Simulation summary

- amorphous InGaZnO4, Zn atom (with a share of the trapped electrons; neighbours O at 1.98, 2.01 and 2.08 Å; nearest metal In at 2.71 Å; 1.56 Å from the defect) at an O vacancy (charge 0; the missing O was bonded to 3 In and 1 Zn; nearest metals Zn at 1.6 Å, In at 2.0 Å, In at 2.3 Å, In at 2.5 Å and Zn at 3.0 Å): HSE06 on r2SCAN geometries (remark: such values missed their lab check; a learned potential made the glass) C_Q(⁶⁷Zn) -14.4 MHz, asymmetry ηQ of the quadrupole coupling tensor 0.63